Compound	Symmetry	Functional	Remark	Result
Rb2CuClF3	Aea2	r2SCAN+U	-	quadrupole coupling size (Cl) 19.1 MHz; highest NQR line (Cl) 9.60 MHz
FeNiAl2	P4/mmm	r2SCAN	-	Neel temperature 895 K; mean field temperature 1130 K; Curie Weiss temperature -592 K; magnon bandwidth 484 meV; fastest magnon speed 160 km/s; slowest magnon speed 130 km/s
Sc6RhAg	No. 139	r2SCAN	-	volume 21.7 Å³/atom
TbTmGeI2	No. 156	HSE06	4f levels left out	calculated least direct gap 0.93 eV
La2Ni2Ga3Sn	No. 65	r2SCAN	-	states at the Fermi level per eV per atom of its element (La 5d) 0.83; states at the Fermi level per eV per atom of its element (La 4f) 0.073; states at the Fermi level per eV per atom of its element (Ni 3d) 0.48; states at the Fermi level per eV per atom of its element (Ga 4s) 0.022; states at the Fermi level per eV per atom of its element (Ga 4p) 0.44; states at the Fermi level per eV per atom of its element (Sn 5s) 0.019
Ti8In2C3N3	No. 164	r2SCAN	-	mean Bader basin volume (Ti) 9.0 Å³; mean Bader basin volume (In) 24.8 Å³; mean Bader basin volume (C) 12.8 Å³; mean Bader basin volume (N) 11.8 Å³
Ti4Mn3Co	No. 47	r2SCAN	-	electrons per atom (filled shells, Ti 3d) 3.0; band centre from the Fermi level (filled shells, Ti 3d) -1.88 eV; electrons per atom (filled shells, Mn 3d) 5.9; band centre from the Fermi level (filled shells, Mn 3d) -1.93 eV; electrons per atom (filled shells, Co 3d) 7.8; band centre from the Fermi level (filled shells, Co 3d) -2.49 eV
Na2SnGe2O6(OH)2	P-1	r2SCAN	-	bulk over shear modulus 1.71; longitudinal sound speed 5.21 km/s; transverse sound speed 2.99 km/s; mean sound speed 3.32 km/s; Debye temperature 435 K; minimum lattice thermal conductivity 1.2 W/(m K)
SrRhCd2	No. 63	r2SCAN	-	resistivity times mean free path along worst axis 30.3 ×10⁻¹⁶ Ω m²
Cu4GaGe	Cmcm	r2SCAN	-	resistivity times mean free path along worst axis 14.1 ×10⁻¹⁶ Ω m²
PbZr3O8	I-42m	r2SCAN	-	electron mass (in the ab plane) 1.1 m_e; electron mass (along c) 0.98 m_e
Cs2AgCaF6	No. 123	r2SCAN	-	formation energy -2.89 eV/atom
C20H20F6PS12	P1	r2SCAN+rVV10	-	electrons per atom (filled shells, S 3p) 3.7; band centre from the Fermi level (filled shells, S 3p) -5.02 eV; electrons per atom (filled shells, F 2p) 5.4; band centre from the Fermi level (filled shells, F 2p) -6.70 eV
LiYW2O8	P2/c	r2SCAN	-	electron mass (along b) 3.5 m_e; electron mass (at 9° from the normal to the bc plane) 4.8 m_e; electron mass (at 9° from c) 11 m_e
PaIrPd2	No. 123	r2SCAN	-	states at the Fermi level per eV per atom of its element (Pa 6d) 0.034; states at the Fermi level per eV per atom of its element (Pa 5f) 0.69; states at the Fermi level per eV per atom of its element (Ir 5d) 0.020; states at the Fermi level per eV per atom of its element (Pd 4d) 0.013
Pd2HfAl	No. 194	r2SCAN	-	states at Fermi level with spin-orbit coupling 0.57 per eV per atom